DFT results

With DFT-HSE06, we obtain for arsenic incorporated on the silicon sublattice neighboring scandium incorporated on the silicon sublattice in 4H-silicon carbide (P6_3mc) (4H polytype, charge +1, spin 1/2, on the hexagonal site of Si and the quasi-cubic site of Si, about Cs symmetry, nucleus: Si with 4 C at 1.86 to 1.90 Å, 1.88 Å from the atom with the most spin) a local spin population from Voronoi analysis of 0.005 electrons, a local s-channel spin population (PAW-sphere projection) of -0.003 electrons, a p contribution to the site's PAW-sphere spin magnetisation of -0.008 electrons and a Nd↑ − Nd↓ in the atom's PAW sphere of 0.011 electrons.
Calculations on lanthanum incorporated on the hafnium sublattice neighboring tungsten incorporated on the hafnium sublattice in monoclinic hafnia (P2_1/c) (charge -2, spin 3/2, about C1 symmetry, nucleus: La with 7 O at 2.24 to 2.48 Å, part of the defect, 3.83 Å from the atom with the most spin) with r2SCAN on HSE06 geometries yield a local spin population from Voronoi analysis of 0.013 electrons.
Calculations on chlorine incorporated on the oxygen sublattice neighboring silicon incorporated on the zirconium sublattice in monoclinic zirconium dioxide (charge 0, spin 1/2, on the O site with 3 Zr at a mean 2.09 Å, about C1 symmetry, nucleus: Zr with 7 O at 2.05 to 2.31 Å, 3.3 Å from the atom with the most spin) with DFT-HSE06 (remark: this charge is never the stable one) yield a local spin population from Voronoi analysis of 0.041 electrons, a local s-channel spin population (PAW-sphere projection) of 0.003 electrons and a Nd↑ − Nd↓ in the atom's PAW sphere of 0.028 electrons.